First-principles data

PBEsol predicts that the (112̄0) facet of ordered GeS₀.₅Se₀.₂₅Te₀.₂₅ (R3m) (9.8 Å film) has an electron affinity (EA) of 4.16 eV.
PBEsol predicts that a sheet of Hf4TiSSe9 has an electron affinity (EA) of 5.19 eV.
HISS gives the (100) facet of MnCuCs₂Cl₆ (I4/mmm) (7.2 Å film) an electron affinity (EA) of 5.88 eV.
LDA gives the (112̄0) facet of ScSH (P6̄m2) (5.2 Å film) an electron affinity (EA) of 4.11 eV.
WC predicts that the (112̄0) facet of ordered Hg₀.₅Zn₀.₅Se₀.₂₅Te₀.₇₅ (P3m1) (6.6 Å film) has an electron affinity (EA) of 3.97 eV.
LDA gives the (11-20) surface of InAl3PAs3 (R3m) (4.1 Å film) an electron affinity (EA) of 3.76 eV.
HISS predicts that the (010) facet of ZrMnSrN₃ (P2₁/m) (9.9 Å film) (remark: doubtful: this k-mesh is coarse for a metal) has an electron affinity (EA) of 2.41 eV.
revTPSS gives the (11-20) surface of wurtzite AlP (P63mc) (7.7 Å film) an electron affinity (EA) of 3.92 eV.
r2SCAN predicts that the (010) facet of Pb₃SSeTe (P2₁/m) (8.7 Å film) has an electron affinity (EA) of 3.45 eV.
r2SCAN gives the (010) surface of CsNa2H2F (Immm) (9.2 Å film) an electron affinity (EA) of 0.41 eV.
r²SCAN+D3(BJ) predicts that a freestanding sheet of WSTe (Pmma) (2 layers) has an electron affinity (EA) of 3.86 eV.
WC predicts that the (100) facet of Rb₂PBr₅ (I4mm) (7.7 Å film) has an electron affinity (EA) of 3.00 eV.
vdW-DF2 gives a thin film exposing the (100) face of InTlSe (about 11 Å thick (on the ordered crystal's own axes), with Cs for the outermost Tl) an electron affinity (EA) of 1.46 eV.
HSE06 predicts that the (110) facet of beta-CrRbCl₃ (C2/m) (12.0 Å film) (remark: not the ground state) has an electron affinity (EA) of 1.90 eV.
HSE06+D3(BJ) gives a freestanding sheet of AgP₂VS₆ (P2/c) (2 layers) (remark: not the ground state; doubtful) an electron affinity (EA) of 5.17 eV.
r2SCAN predicts that a freestanding sheet of PtAcI has an electron affinity (EA) of 3.94 eV.
r2SCAN gives the (100) facet of double perovskite strontium copper tungstate (5.4 Å film) an electron affinity (EA) of 4.81 eV.
r2SCAN predicts that the (100) surface of ThCl4 (I41/a) (12.9 Å film) has an electron affinity (EA) of 4.36 eV.
PBEsol gives the (100) facet of BiAu₅S₄ (P1̄) (12.1 Å film) an electron affinity (EA) of 4.68 eV.
SG4 predicts that the (010) facet of HgK₂Te₂ (C2/m) (14.1 Å film) has an electron affinity (EA) of 2.90 eV.
HISS predicts that the (010) surface of Y4AlCl5 (C2/m) (7.5 Å film) has an electron affinity (EA) of 2.51 eV.
LDA predicts that a sheet of ZrBrCl (P21/m) (2 layers) has an electron affinity (EA) of 4.24 eV.
LDA gives a freestanding sheet of ordered MoS₁.₂₅Se₀.₅Te₀.₂₅ (Pm) (2 layers) (remark: doubtful) an electron affinity (EA) of 3.78 eV.
r2SCAN gives the (100) surface of In4AlPSb4 (Imm2) (4.4 Å film) an electron affinity (EA) of 3.72 eV.
HSE06 gives the (001) facet of K₂RbH₂F (I4/mmm) (8.4 Å film) an electron affinity (EA) of 0.71 eV.
r²SCAN+D3(BJ)+SOC predicts that the (010) facet of Zn₃SSe₂ (Cc) (17.6 Å film) has an electron affinity (EA) of 3.78 eV.
rVV10 predicts that a sheet of Pt2SSe3 has an electron affinity (EA) of 4.49 eV.
WC predicts that the (110) facet of TlBeCl₃ (C2/m) (13.5 Å film) has an electron affinity (EA) of 2.62 eV.
HSE06 gives a freestanding sheet of La₂GeI₂ (R3̄m) (1 layer) an electron affinity (EA) of 4.35 eV.
PBEsol predicts that the (100) facet of HgLiFrSe₂ (I4̄m2) (4.4 Å film) has an electron affinity (EA) of 3.17 eV.
r2SCAN predicts that the (100) facet of Sn₃Ge₂Si (I4̄m2) (8.6 Å film, hydrogen-capped) has an electron affinity (EA) of 3.53 eV.
LDA gives the (110) facet of VCsCl₆ (F4̄3m) (17.7 Å film) an electron affinity (EA) of 6.31 eV.